First-principles data

Crystal, Space group, Case, Functional, Remark, Result
hexagonal Co, P63/mmc, "brittle cleavage on a (0001) plane containing an interstitial boron layer, 1 B per 4 primitive in-plane unit cells (planar density 4.78 × 10¹⁴ cm⁻²), electrically neutral cell, fracture plane between layers initially 1.98 Å apart", GGA-PBEsol, -, rigid decohesion energy at an opening of 0.25 Å 0.404 J/m2; rigid decohesion energy at an opening of 0.45 Å 1.064 J/m2; rigid decohesion energy at an opening of 0.58 Å 1.554 J/m2; rigid decohesion energy at an opening of 0.65 Å 1.820 J/m2; rigid decohesion energy at an opening of 0.9 Å 2.722 J/m2; rigid decohesion energy at an opening of 1.4 Å 4.060 J/m2
SrO, Fm-3m, "cleavage on the (111) plane, cut between atomic planes 1.49 Å apart, with Sr outermost on one side and O on the other", r²SCAN, may depend on the slab's thickness, rigid separation energy in the large-separation limit 7.901 J/m2
hexagonal Ru, P63/mmc, "brittle cleavage along a (0001) sheet of Co solutes occupying Ru lattice sites, 1 Co per 4 primitive in-plane unit cells (planar density 3.95 × 10¹⁴ cm⁻²), electrically neutral cell, fracture plane between layers initially 2.13 Å apart", r²SCAN, -, rigid decohesion energy at an opening of 2.2 Å 5.083 J/m2; rigid separation energy in the large-separation limit 5.574 J/m2
cubic CeO2, Fm-3m, "cleavage along the (110) plane, fluorite structure, cleaved between atomic layers 1.92 Å apart, both surfaces terminated by Ce and O", r²SCAN, -, rigid decohesion energy at an opening of 0.15 Å 0.099 J/m2; rigid decohesion energy at an opening of 0.3 Å 0.330 J/m2; rigid decohesion energy at an opening of 0.45 Å 0.619 J/m2; rigid decohesion energy at an opening of 0.52 Å 0.761 J/m2; rigid decohesion energy at an opening of 0.6 Å 0.923 J/m2; rigid decohesion energy at an opening of 0.8 Å 1.308 J/m2
orthorhombic NiSi, Pnma, "cleavage along the (100) plane, MnP-type cell with c > a > b, cleaved at a 0.73 Å layer spacing, leaving Si atoms topmost on each face", r²SCAN, -, rigid decohesion energy at an opening of 1.4 Å 3.730 J/m2; rigid decohesion energy at an opening of 1.9 Å 4.348 J/m2; rigid decohesion energy at an opening of 2.6 Å 4.681 J/m2; rigid decohesion energy at an opening of 3.6 Å 4.853 J/m2; rigid separation energy in the large-separation limit 4.900 J/m2
cubic CaO, Fm-3m, "cleavage along the (110) plane, cleaved between atomic layers 1.69 Å apart, each surface terminated by both Ca and O", r²SCAN, -, rigid decohesion energy at an opening of 1.4 Å 2.464 J/m2; rigid decohesion energy at an opening of 1.9 Å 3.030 J/m2; rigid decohesion energy at an opening of 2.6 Å 3.447 J/m2; rigid decohesion energy at an opening of 3.6 Å 3.667 J/m2; rigid separation energy in the large-separation limit 3.749 J/m2
cubic Mo, Im-3m, "brittle cleavage along a (100) sheet of Hf solutes occupying Mo lattice sites, 1 Hf per 4 primitive in-plane unit cells (planar density 2.52 × 10¹⁴ cm⁻²), electrically neutral cell, fracture plane between layers initially 1.58 Å apart", r²SCAN, r2SCAN probably overstates the clean faces' magnetism, rigid decohesion energy at an opening of 0.25 Å 0.433 J/m2; rigid decohesion energy at an opening of 0.45 Å 1.138 J/m2; rigid decohesion energy at an opening of 0.61 Å 1.783 J/m2; rigid decohesion energy at an opening of 0.65 Å 1.947 J/m2; rigid decohesion energy at an opening of 0.9 Å 2.939 J/m2; rigid decohesion energy at an opening of 1.4 Å 4.552 J/m2
cubic Rh, Fm-3m, "brittle cleavage along a (111) sheet of Pb solutes occupying Rh lattice sites, 1 Pb per 4 primitive in-plane unit cells (planar density 4.0 × 10¹⁴ cm⁻²), electrically neutral cell, fracture plane between layers initially 2.19 Å apart", r²SCAN, r2SCAN probably overstates the clean faces' magnetism, rigid separation energy in the large-separation limit 3.625 J/m2